Calculated properties

Calculations on MoTiN2 [P-3m1] (at 15 GPa) with PBE+SOC yield a N(E) within ~0.2 eV of EF of 0.246 states/eV per atom.
Calculations on LaCd4Ba [F-43m] (-1.5% uniaxial strain along [001]) with PBEsol yield a N(E) within ~0.2 eV of EF of 0.681 states/eV per atom, an E_strain of 1.358 meV atom⁻¹ and a uniaxial normal stress (compression negative) of -0.965 GPa.
Calculations on InAu [Cmmm] (at 6 GPa) with LDA yield a N(E) within ~0.2 eV of EF of 0.253 states/eV per atom.
Calculations on CrSb2 [Pnnm] with PBEsol yield a N(E) within ~0.2 eV of EF of 0.556 states/eV per atom, a spin polarization ratio near the Fermi energy of -92.65 % and a largest atomic spin magnetic moment of 2.009 μ_B. As measured, it has an ordered moment of 1.94 μB (marcasite/loellingite type, for Cr, 4 K, neutron diffraction).
With vdW-DF-cx, we obtain for NbReSe2Te2 [P3m1] a N(E) within ~0.2 eV of EF of 0.804 states/eV per atom.
With WC, we obtain for a two-dimensional crystal of CeTe3 (+2% biaxial strain in its plane) (remark: doubtful) a N(E) within ~0.2 eV of EF of 1.476 states/eV per atom and a spin polarization ratio near the Fermi energy of 78.77 %.
With LDA, we obtain for ReWS4 [P-6m2] a N(E) within ~0.2 eV of EF of 0.533 states/eV per atom.
With PBE+rVV10L, we obtain for Zr2SiGe [Pmn21] a N(E) within ~0.2 eV of EF of 0.241 states/eV per atom.
Calculations on MoW2 [P-3m1] with rSCAN yield a N(E) within ~0.2 eV of EF of 0.448 states/eV per atom and an average band velocity magnitude at EF of 8.393 10⁵ m/s.
Calculations on Pb2SiGe3 [Cm] with r²SCAN yield a N(E) within ~0.2 eV of EF of 0.083 states/eV per atom.
Calculations on AuZr3 [Pm-3n] (on the lattice of Ta3Au) with r²SCAN yield a N(E) within ~0.2 eV of EF of 0.799 states/eV per atom.
With PBEsol, we obtain for NbWO4 [Cmmm] (at 10 GPa) a N(E) within ~0.2 eV of EF of 0.464 states/eV per atom.
Calculations on a two-dimensional crystal of ReMoS4 (-0.8% biaxial strain in its plane) with PW91+SOC yield a N(E) within ~0.2 eV of EF of 0.515 states/eV per atom.
Calculations on rock salt BP with PBE yield a N(E) within ~0.2 eV of EF of 0.374 states/eV per atom and an average band velocity magnitude at EF of 11.00 10⁵ m/s.
With PBE+D3, we obtain for SnCuAg2 [Pmn21] (-1.5% biaxial strain in the (001) plane) a N(E) within ~0.2 eV of EF of 0.266 states/eV per atom.
With vdW-DF, we obtain for WTiO5 [Amm2] a N(E) within ~0.2 eV of EF of 0.084 states/eV per atom.